When C<sub>10</sub>H<sub>20</sub>CdN<sub>10</sub>O<sub>10</sub> (P-1) is calculated with r²SCAN+rVV10, the m<sub>h</sub>* (2° from a) is 19 mₑ. When RuCoSrAs<sub>2</sub> (I-4m2) is calculated with r²SCAN, the volume-specific absorption cross-section σ<sub>abs</sub>/V of a small sphere in H₂O (400–700 nm) is 19 μm²/μm³ and the volume-specific absorption cross-section σ<sub>abs</sub>/V of a small sphere in H₂O (700–1350 nm) is 6.7 μm²/μm³. We ran r²SCAN on Y3Cu8Zn (R3m) and found that its volume-specific absorption cross-section σ<sub>abs</sub>/V of a small sphere in H₂O (400–700 nm) is 20 μm²/μm³ and its volume-specific absorption cross-section σ<sub>abs</sub>/V of a small sphere in H₂O (700–1350 nm) is 5.1 μm²/μm³. When NbMnLaSrO<sub>6</sub> (Pc) is calculated with r²SCAN+U, the AFM–PM transition temperature T<sub>N</sub> is 8.1 K, the mean-field ordering temperature is 15 K and the Θ<sub>CW</sub> is -38 K. We ran r²SCAN+U on UCs<sub>3</sub>Cl<sub>8</sub> (P6<sub>3</sub>mc) and found that its E<sub>f</sub> is -2.09 eV per atom. When CrI<sub>2</sub>Br (C2/m) is calculated with r²SCAN+U+rVV10, the effective mass of electrons in the layer plane is 3.0 mₑ, the conduction-band density-of-states effective mass is 2.0 mₑ, the CB effective density of states at room temperature is 7.3e+19 cm⁻³, the spacing of the two lowest conduction bands in the spin channel of the CBM is 0.00 eV, the energy separation to the opposite-spin conduction band minimum is 1.52 eV and the valence-band hole effective mass is 1.1 mₑ. We ran r²SCAN shifted to the HSE06 gap on BaMg2Al2N4 (Cm) and found that its long-wavelength refractive index is 2.19, its optical dielectric constant is 4.81, its real part of the complex refractive index at 589 nm is 2.27, its long-wavelength Δn is 0.061, its 589 nm birefringence is 0.076 and its reciprocal dispersive power is 22. When U<sub>3</sub>Tl<sub>2</sub>NaSe<sub>8</sub> (R3m) is calculated with r²SCAN+rVV10, the DOS at the Fermi level (SOC included) is 0.15 per eV per atom. When C<sub>9</sub>H<sub>3</sub>FMn<sub>2</sub>O<sub>6</sub> (C2/c) is calculated with r²SCAN+rVV10, the average spin moment per Mn atom including induced moments is 5 Bohr magnetons. When Pt<sub>5</sub>HfSi (P4/mmm) is calculated with r²SCAN, the Hf 5d partial density of states at the Fermi level per eV per Hf atom is 0.072, the Pt 5d partial density of states at the Fermi level per eV per Pt atom is 0.090 and the Si 3p partial density of states at the Fermi level per eV per Si atom is 0.14. When CaZnAl (C2/m) is calculated with r²SCAN, the elastic constant C<sub>44</sub> is 42.0 GPa, the elastic constant C<sub>55</sub> is 31.8 GPa, the elastic constant C<sub>66</sub> is 43.8 GPa, the elastic constant C<sub>15</sub> is -1.1 GPa, the elastic constant C<sub>25</sub> is 9.3 GPa and the elastic constant C<sub>35</sub> is -4.0 GPa. When SiO2 (Ima2) is calculated with r²SCAN, the electron occupation of the 3p subshell per silicon atom is 0.9, the occupied Si 3p band centre relative to the VBM is -4.55 eV, the electron occupation of the 2p subshell per oxygen atom is 5.2 and the occupied O 2p band centre relative to the VBM is -2.69 eV.